Simulation summary

We ran r2SCAN on Pd7SnSi2 (I4/mmm, tetragonal) and found that its cell volume per atom is 16 Å³/atom.

We ran r2SCAN on ZrTi2ZnC (P4/mmm, tetragonal) and found that its cell volume per atom is 16 Å³/atom.